Crystal & Symmetry & Method & Result \\
\hline
orthorhombic Al4Hg2BiAg2SbTe6 & Pmm2 & HSE06 with spin-orbit coupling & CBM spin splitting (HSE06) 3 meV; HSE06 k-linear spin-splitting coefficient at the CBM 0.61 eV Å; proportion of Rashba-type spin texture at the CB edge calculated with HSE06 0.00 %; uniaxial spin fraction at the CB edge (HSE06) 51 %; overall uniaxial spin fraction at the conduction band minimum in HSE06 51 %; valley splitting at the valence band maximum (HSE06) 0.000 meV \\
Rb4Ba3Bi(CO3)4SeF3 & Pmm2 & HSE06 with spin-orbit coupling & CBM spin splitting (HSE06) 650 meV; HSE06 k-linear spin-splitting coefficient at the CBM 8.21 eV Å; proportion of Rashba-type spin texture at the CB edge calculated with HSE06 70 %; uniaxial spin fraction at the CB edge (HSE06) 96 %; overall uniaxial spin fraction at the conduction band minimum in HSE06 96 %; valley splitting at the valence band maximum (HSE06) 0.000 meV \\
CO2 phase III & - & HSE06 with spin-orbit coupling & CBM spin splitting (HSE06) 0.000 meV; HSE06+SOC band gap 8.27 eV; HSE06 spin splitting at the valence band maximum 0.000 meV; HSE06 linear spin-splitting constant α_VBM 0.00 eV Å; HSE06 k-linear spin-splitting coefficient at the CBM 0.00 eV Å; Eg^dir − Eg (HSE06+SOC) 0.48 eV \\
triclinic LuBiB15C11N15H26Te3 & P1 & HSE06 with spin-orbit coupling & CBM spin splitting (HSE06) 163 meV; energy of the split-off conduction band above the conduction band edge with the HSE06 hybrid functional 1.798 eV \\